DFT results

Formula	Symmetry	Case	Functional	Remark	Result
zinc-blende SiGe	F-43m	P on Ge's site next to Sb on Si's site, an ordered alloy	r2SCAN	-	donor level (+/0) above Ev 0.45 eV
scandium selenite	P6_3/m	Al atom occupying a Sc lattice site, growth conditions giving the lowest defect formation energy	r2SCAN with HSE06 band edges	-	defect formation energy ΔHD,q (q = 0, EF = EV) 0.18 eV
spinel zinc thioaluminate	-	Fe atom occupying a Zn lattice site	r2SCAN with HSE06 band edges	-	spectral width of the emission at T = 300 K (e⁻ capture, initial q = +1) 0.32 eV
Ta0.75Nb0.25FeP	Pnma	configurationally random alloy	r2SCAN	-	ΔHf -0.75 eV/atom
PtPS4	P-1	(101) face, terminated by S over S and 2 S	r2SCAN+rVV10	-	surface energy σ 0.14 J/m^2
C40 tantalum disilicide	-	dilute limit of Ga doping	r2SCAN	it replaces Si; with a chemical potential of -0.22 eV for the replaced atom	heat of solution ΔH_sol from the pure element 0.08 eV
Cr3Si-type Mo3Sn	-	(111) face, terminated by 3 Mo over Sn and, on the other side, terminated by Sn over 3 Mo	r2SCAN	-	mean E_surf 2.63 J/m^2; average of the principal surface stresses (mean of both faces, tension positive) 2.3 N/m
BaSbO2Cl	Cmcm	O vacancy, growth conditions giving the lowest defect formation energy	r2SCAN with HSE06 band edges	further charges may be stable	defect formation energy E^f for a mid-gap Fermi level 1.67 eV